Calculated properties

monoclinic CaP₂O₆ (calcium metaphosphate) (No. 15) was studied in r²SCAN shifted to the HSE06 gap, where its RI at 589 nm (5° from the c axis) equals 1.55, its refractive index for 589 nm light polarised parallel to the b-axis equals 1.59 and its refractive index at 589 nm nearly normal to the bc plane equals 1.59. When CaP2O6 (phase not stated) is measured, the refractive index is 1.595 (at 589 nm, in the basal plane, uniaxial form).

Within r²SCAN+rVV10 shifted to the HSE06 gap, tetragonal Rb₂HgCl₂F₂ (No. 139) is found to have a refractive index at 589 nm (E ⊥ c) of 1.66 and a refractive index along the c axis at 589 nm of 1.77.

triclinic Ba₂PbAmO₆ (No. 2) was studied in r²SCAN shifted to the HSE06 gap, where its n(589 nm) at 23° from the a axis equals 2.39, its n (λ = 589 nm, E at 23° to b) equals 2.39 and its n(589 nm, E ⊥ ab) equals 4.22.

monoclinic Sr₂PbZrO₆ (No. 14) was studied in r²SCAN shifted to the HSE06 gap, where its n(589 nm, E ⊥ ab) equals 2.09, its refractive index for 589 nm light polarised parallel to the b-axis equals 2.10 and its a-axis refractive index at 589 nm equals 2.11.

monoclinic K₂U₂MoO₁₀ (No. 14) was studied in r²SCAN shifted to the HSE06 gap, where its n(589 nm) at 6° from the a axis equals 1.91, its refractive index for 589 nm light polarised parallel to the b-axis equals 1.92 and its refractive index (589 nm, nearly ⊥ ab plane) equals 1.93.

Within r²SCAN+U shifted to the HSE06 gap, triclinic Ba₂Mn₂TiSi₂O₉(PO₄) (No. 2) is found to have a refractive index at 589 nm nearly normal to the bc plane of 1.30, a refractive index (589 nm, nearly ⊥ ab plane) of 1.86 and a n (λ = 589 nm, E at 7° to b) of 2.17.

Within r²SCAN shifted to the HSE06 gap, trigonal Ca₂MgO₃ (No. 164) is found to have a refractive index at 589 nm (E ⊥ c) of 1.84 and a refractive index along the c axis at 589 nm of 1.85.

hexagonal YZn₃N₃ (No. 194) was studied in r²SCAN shifted to the HSE06 gap, where its refractive index at 589 nm (E ⊥ c) equals 2.75 and its refractive index along the c axis at 589 nm equals 2.69.